DFT results

r2SCAN+rVV10 gives Cs2UCd2As4 (C2/m) a nearest neighbours (Cd–As) of 2.65 Å, a nearest neighbours (U–As) of 2.81 Å and a nearest neighbours (Cs–As) of 3.66 Å.
r²SCAN gives CaHf2TiN4 (Imma) a nearest neighbours (Hf–N) of 2.19 Å, a nearest neighbours (Ti–N) of 2.27 Å and a nearest neighbours (Ca–N) of 2.33 Å.
r²SCAN gives BaCrCuAs2 (I-4m2) a nearest neighbours (Cr–As) of 2.47 Å, a nearest neighbours (Cu–As) of 2.47 Å and a nearest neighbours (Ba–As) of 3.47 Å.
r²SCAN gives tetragonal GdTaO4 (gadolinium tantalate) (I41/a) a nearest neighbours (Ta–O) of 1.87 Å and a nearest neighbours (Gd–O) of 2.38 Å.